{"formula": "Kurrol's salt (NaPO3)", "sg": "P21/c", "lab value": "density = 2.5 g/cm³ (Kurrol's salt, monoclinic, single crystal, pycnometry or flotation)", "xc": "r2SCAN+rVV10", "volumetric mass density [g cm⁻³]": 2.68, "E_hull (compound itself excluded from the hull) [meV atom⁻¹]": 12, "E_coh per atom [eV per atom]": 5.07}
{"formula": "Ru₃Ge₇", "sg": "Im3̄m", "xc": "r2SCAN", "ΔEf [eV per atom]": -0.16}
{"formula": "orthorhombic Mo₃Y₂O₁₂", "sg": "Pbcn", "case": "fluorine at the oxygen position (F_O)", "xc": "the study of a defect in HSE06 (with r2SCAN's lattice and size correction)", "depth of the defect donor level from the conduction band edge (HSE06 hybrid functional) [eV]": 1.57, "HSE06 acceptor ionisation energy of the defect, measured from the top of the valence band [eV]": 5.18, "HSE06 ionization energy of the deepest defect level, measured from the nearer band edge [eV]": 1.57}
{"formula": "BeZn₃Te₄", "sg": "I4̄2m", "xc": "r2SCAN", "volumetric mass density [g cm⁻³]": 5.51, "E_hull (compound itself excluded from the hull) [meV atom⁻¹]": 7, "E_coh per atom [eV per atom]": 2.70}
{"formula": "Zr2AlGe", "sg": "P21/m", "case": "(111) surface", "xc": "r2SCAN", "surface energy per unit area [J/m^2]": 1.66}
{"formula": "Y2MgCu2", "sg": "P4/mbm", "xc": "r2SCAN", "volumetric mass density [g cm⁻³]": 5.07, "E_hull (compound itself excluded from the hull) [meV atom⁻¹]": -13, "E_coh per atom [eV per atom]": 3.78, "DOS at the Fermi level [per eV per atom]": 1.07}
{"formula": "SnScO", "sg": "P4/nmm", "case": "(101) slab", "xc": "r2SCAN", "surface energy per unit area [J/m^2]": 0.76}
{"formula": "MoCr2MnAl2", "sg": "P4mm", "xc": "r2SCAN", "ΔEf [eV per atom]": -0.12}
{"formula": "TlSe-type GaInTe₂", "xc": "r2SCAN+rVV10", "volumetric mass density [g cm⁻³]": 6.12, "E_hull (compound itself excluded from the hull) [meV atom⁻¹]": 79, "E_coh per atom [eV per atom]": 3.02, "DOS at the Fermi level [per eV per atom]": 0.05}
{"formula": "thoreaulite (Ta₂SnO₆)", "xc": "a search for surface states (r2SCAN)", "calculated surface Eg with a semi-local functional [eV]": 2.45}
{"formula": "MgMnGeO4", "sg": "Pnma", "xc": "r2SCAN+U (on a learned potential's structures, which DFT didn't relax again where its forces were small, with any size correction from that potential's own relaxations)", "diffusion barrier of interstitial hydrogen along the most favourable path [eV]": 0.256}
{"formula": "BiIn₇Rb₂", "sg": "P4̄m2", "xc": "r2SCAN+rVV10", "volumetric mass density [g cm⁻³]": 6.23, "E_hull (compound itself excluded from the hull) [meV atom⁻¹]": 20, "E_coh per atom [eV per atom]": 2.51, "DOS at the Fermi level [per eV per atom]": 0.38}